DFT results

* ordered Sr0.5Ca0.5O2 (C2, monoclinic): PBEsol static dielectric constant 9.1